Computed values

gaseous (2,4-dimethylpentadienyl)(ethylcyclopentadienyl)ruthenium (Ru(EtCp)(dmpd)), C atom (bonded to 3 C and Ru; C-C 1.42 to 1.50 Å, C-Ru 2.23 Å), isolated-molecule calculation by HSE06 ΔSCF on r2SCAN+rVV10 geometries (remark: its lab check passed, but lacked some of these elements) => binding energy E_b of the carbon 1s level with respect to the vacuum level on a scale anchored to one measured peak 290.22 eV, ΔE_B(C 1s) relative to C bound to 4 H in CH4(g) -0.62 eV
product complex of the gas-phase reaction CoCp(CO)2 + Si(NH2)4 → Co(NH2)(CO)2 + Si(NH2)3(cyclo[CHCHCHCHCH]), singlet; second reactant: a molecular model of an amino group; surface modeled: silicon nitride by ωB97X-D3(BJ) => Co–C separation for the bond that undergoes scission in the reaction 2.67 Å, Co-C Mayer bond order (bond broken by the reaction) 0.20, Si–N separation for the bond that undergoes scission in the reaction 1.95 Å, Si-N Mayer bond order (bond broken by the reaction) 0.76, Co–N distance (bond formed in the reaction) 1.95 Å, Mayer bond order of the new Co–N bond made by the reaction 0.62
bulk solid In2O3 (Ia-3), etch reaction 1/2 In2O3(s) + 3 HCl(g) + DME(g) → InCl3(DME)(g) + 1.5 H2O(g) (DME = 1,2-dimethoxyethane) by r2SCAN+rVV10 (remark: the last uptake includes an O atom's return to its site) => overall reaction energy per removed atom -1.39 eV
a-Al2O3 slab with 7.2 surface OH per nm², reaction HBpin → B(pin)* + H* (HBpin = pinacolborane), supercell area of 1.11 nm² by rev-vdW-DF2//r2SCAN+rVV10 (remark: r2SCAN+rVV10 missed its lab check on barriers; one patch of a glass that a learned potential made; the slab has a lower form) => ΔE‡ relative to the separated reactants -0.33 eV
low-density a-InGaZnO4 model with ρ = 4.75 g·cm⁻³, O atom (bonded to 2 In and 1 Zn; 3.14 Å from the defect) at an O vacancy holding one H (charge +1; as H on metal; the missing O was bonded to 2 Ga and 1 Zn; nearest metals Zn at 2.0 Å, Ga at 2.5 Å, Ga at 3.3 Å, In at 3.6 Å and In at 3.7 Å) by LAK on r2SCAN geometries (remark: such values missed their lab check; a learned potential made the glass; includes a lasting rearrangement of the glass) => C_Q(¹⁷O) 5.48 MHz
interstitial H near the interface of monoclinic HfO2(001) on amorphous SiO2, 6.3 Å into the amorphous SiO2 from interface 1, bonded to 1 O at charge +1, bonded to 1 Si at charge -1 by HISS (remark: one site in one model; a metastable level in HSE06; its depth differs with its charge; the same calculation in HSE06 missed its lab check) => Fermi level above the monoclinic HfO2 VBM at which charge states 0 and -1 have equal formation energy 4.10 eV
the gas-phase protolysis GeH4 + HCl → GeH3Cl + H2 by CCSD(T)//ωB97X-D3(BJ) (remark: the same calculation in ωB97M-V missed its lab check on activation energies; its basis overbinds saddles with such heavy atoms, so the barrier is probably too low) => singlet TS enthalpy relative to isolated reactants (T = 298 K) 179.6 kJ/mol
clean RuAl(110), C atom (bonded to 3 H and Pt, and to Ru of the surface) of intact adsorbed Pt(MeCp)Me3, at a coverage of 1.00/nm² by RPBE ΔSCF on r2SCAN+rVV10 geometries (remark: its lab check passed, but had no case like this; partly dissociated, with a bond stretched by over 18%; at best metastable, as a reacted form is lower) => C 1s core-electron binding energy (CEBE) from E_F on a scale anchored to one measured line 283.87 eV